- Hf2ZrS2Se4, 2D sheet, uniaxial strain of +0.75% in the sheet plane, transverse to the shortest primitive vector: GGA-PBEsol lowest optical phonon at the zone centre (negative if imaginary) 50.25 cm⁻¹
- TiNbCN (space group P4/mmm): GGA-PBEsol lowest optical phonon at the zone centre (negative if imaginary) 235.4 cm⁻¹
- trigonal CdZnSe2 (space group P3m1, #156): GGA-PBEsol lowest optical phonon at the zone centre (negative if imaginary) 40.24 cm⁻¹
- In3GaSe4 (space group Cm), +3.6% uniaxial strain along [010], other dimensions held: PBE+D3(BJ) lowest optical phonon at the zone centre (negative if imaginary) 40.56 cm⁻¹
- tetragonal TiIrCo2 (space group P4/mmm, #123): GGA-PBEsol lowest optical phonon at the zone centre (negative if imaginary) 167.9 cm⁻¹
- orthorhombic Ca3CdO4 (space group Cmmm, #65), -1.5% strain applied along the [100] axis: PET-OMAD-S (machine-learned potential) lowest optical phonon at the zone centre (negative if imaginary) 110.5 cm⁻¹
- NbTaAl6 (space group Cmmm): GGA-PBEsol lowest optical phonon at the zone centre (negative if imaginary) 145.8 cm⁻¹
- rock-salt TiN (space group Fm-3m), +1% uniaxial strain along [001]: PBE+D3(BJ)-ATM lowest optical phonon at the zone centre (negative if imaginary) 501.3 cm⁻¹
- hexagonal ScN (space group P63mc, #186), constrained to the InN lattice: PET-OMAD-S (machine-learned potential) lowest optical phonon at the zone centre (negative if imaginary) 180.2 cm⁻¹
- orthorhombic Ta3Ni2Al4 (space group C222, #21): EAM (force field) lowest optical phonon at the zone centre (negative if imaginary) -29.55 cm⁻¹
- wurtzite AlAs, +3% (0001) biaxial strain, out-of-plane dimension fixed: revPBE+D3(BJ) lowest optical phonon at the zone centre (negative if imaginary) 71.36 cm⁻¹
- ZrNiSn half-Heusler: PET-OMat-S+D3(BJ) (machine-learned potential) lowest optical phonon at the zone centre (negative if imaginary) 202.7 cm⁻¹